According to r2SCAN on HSE06 geometries, a vanadium atom occupying a Hf lattice site in monoclinic HfO2 (P2_1/c) (charge -2, spin 3/2, about C1 symmetry, nucleus: V with 6 O at 2.04 to 2.29 Å, part of the defect and with the most spin) (remark: not checked against measurements) has a quadrupole coupling eQVzz/h of ⁵¹V of 0.68 MHz.
According to PBEsol on HSE06 geometries, a vanadium atom occupying a Zr lattice site in monoclinic ZrO2 (charge -1, spin 1, about C1 symmetry, nucleus: V with 7 O at 2.02 to 2.33 Å, part of the defect and with the most spin) (remark: not checked against measurements) has a quadrupole coupling eQVzz/h of ⁵¹V of -4.84 MHz.
At the DD-PBE0 on HSE06 geometries level, a vanadium atom occupying a Si lattice site in 4H-SiC (4H polytype, charge 0, spin 1/2, on the quasi-cubic site of Si, about Cs symmetry, nucleus: V with 4 C at 1.95 to 1.99 Å, part of the defect and with the most spin) (remark: not checked against measurements) shows a quadrupole coupling eQVzz/h of ⁵¹V of -7.07 MHz.